DFT results

With DFT-HSE06, we obtain for the (010) surface of YNbO4 (P2/c) (16.2 Å film) an electron affinity of 3.5 eV.
Calculations on the tetragonal Tl2HgSnTe4 (100) surface (I-42m, no. 121) (film thickness 12.6 Å) with WC yield an electron affinity of 4.6 eV.
Calculations on the orthorhombic Ca3VN3 (001) surface (Cmcm, no. 63) (film thickness 7.5 Å) with DFT (LDA) yield an electron affinity of 2.3 eV.
Calculations on the monoclinic Bi2Ge2O7 (110) surface (C2/m, no. 12) (film thickness 17.0 Å) with r2SCAN+D3(BJ) yield an electron affinity of 3.7 eV.